[r²SCAN+rVV10] freestanding ZrO2 membrane with (100) faces and 6 cation layers, derived from the monoclinic P21/c polymorph, both in-plane lattice parameters strained by +1.5%, bare faces (remark: this method missed its lab check): change from the bulk in the spacing between cation layers 1 and 2 (counted from the surface, mean of both faces) = -2.3 %, change from the bulk in the spacing between cation layers 2 and 3 (counted from the surface, mean of both faces) = 0.2 %, change from the bulk in the spacing between cation layers 3 and 4 (counted from the surface, mean of both faces) = -0.3 %
[r²SCAN+rVV10] freestanding HfO2 membrane with (-111) faces and 5 cation layers, derived from the monoclinic P21/c polymorph, substitutional NH on O sites, 4 per side per 44 Å² cell (remark: not checked against measurements): change from the bulk in the spacing between cation layers 1 and 2 (counted from the surface, mean of both faces) = -0.5 %, change from the bulk in the spacing between cation layers 2 and 3 (counted from the surface, mean of both faces) = 0.4 %
[r²SCAN+rVV10] a free-standing (010) film of 6 cation layers cut from polar orthorhombic (Pca21) Hf0.5Zr0.5O2, polar axis c, Hf and Zr in alternate planes, with 2 NH3 taken up on each face per 27 Å² cell (remark: not checked against measurements): change from the bulk in the spacing between cation layers 1 and 2 (counted from the surface, mean of both faces) = -2.7 %, change from the bulk in the spacing between cation layers 2 and 3 (counted from the surface, mean of both faces) = 0.2 %, change from the bulk in the spacing between cation layers 3 and 4 (counted from the surface, mean of both faces) = -0.6 %